{"formula": "CaAuSb", "sg": "P6₃/mmc, no. 194", "case": "hole carriers", "xc": "r2SCAN+SOC", "remark": "The undoped crystal's own electrons and holes change the coefficient by 10 μV/K or more up to 10²⁰ per cm³ at 300 K, up to 10²⁰ at 600 K and up to 10²⁰ at 900 K, and the second set's often at heavier doping and lower temperature too. Those values, of which some even have their sign reversed, hang on the overlap, and on giving electrons and holes the same relaxation time. r2SCAN can close a real gap", "S at carrier concentration 1e+18 cm⁻³ and T = 300 K [uV/K]": 29, "S at carrier concentration 1e+19 cm⁻³ and T = 300 K [uV/K]": 30, "S at carrier concentration 1e+20 cm⁻³ and T = 300 K [uV/K]": 14, "S at carrier concentration 1e+21 cm⁻³ and T = 300 K [uV/K]": 15}
{"formula": "CaHgSn", "sg": "P6₃mc, no. 186", "xc": "r2SCAN", "intraband plasma frequency Ωp [eV]": 1.6, "Fermi-surface rms of the electron group velocity [×10⁶ m/s]": 0.44, "DOS at EF summed over both spin channels [per eV per atom]": 0.13, "electron-phonon coupling parameter λep": 0.18, "electron-phonon coupling parameter for transport": 0.20, "λtr-weighted median phonon energy [meV]": 8.1}